Calculated properties

crystal & symmetry & system & theory & remark & energy of substitution [eV] \\
\hline
tetragonal As6 Ga5 In1 & P-4m2, #115 & Zn_{Ga} (site 3 of 3), 1 of 20 replaced & PBEsol & - & 0.58 \\
tetragonal AlPt$_3$ & P4/mbm & Bi atom occupying an Al lattice site, substitution level 1/8 & r²SCAN+SOC & doubtful: it includes the strain energy of another functional's geometry & 3.49 \\